DFT-r2SCAN run on underdense amorphous InGaZnO4 of density 4.75 g/cm³, Ga atom (bonded to 4 O; 3.82 Å from the defect) at interstitial H (charge +1; as a hydroxyl; nearest metals Zn at 2.3 Å, Zn at 2.4 Å, In at 2.6 Å, Zn at 2.7 Å and Ga at 2.9 Å) (remark: not checked against measurements; a learned potential made the glass; without the cell's charged background, about 0.2 eV higher per unit of positive charge; with the core hole its sign may differ) finished: initial-state Ga 1s core-level shift (CLS) from the mean Ga binding energy in the defect-free film = 0.18 eV, initial-state contribution to the Ga 1s binding energy shift, referenced to the same atom with no defect present = 0.13 eV